Computed values

r²SCAN+rVV10 predicts that one CO2 molecule on free-standing monolayer 1H-MoS2 with a hole of one ring (three Mo and three S columns) (remark: r2SCAN+rVV10 missed its lab check on the few such cases measured; the empty sheet may be in a higher spin state; one such state, which may not be the lowest) has an energy relative to the free gas (chemisorbed) of -3.06 eV.
r²SCAN+rVV10 gives one Xe atom on free-standing monolayer h-BN with a 13-atom hole (the three rings about one B) whose 9 rim atoms each carry one H (remark: r2SCAN+rVV10 missed its lab check on the few such cases measured; only a gas that has settled in a well meets a barrier) an energy relative to the free gas (at the transition state for passing through) of -0.134 eV.